compound; symmetry; theory; calculated lowest direct bandgap [eV]; D_calc [g/cm³]; decomposition energy (negative if stable) [meV per atom]
trigonal F6 Ge1 K1 Li1; P-31c; HSEsol; 9.05; 3.03; -8
Zn3Al2S6; R3; r2SCANh; 3.82; 3.23; 26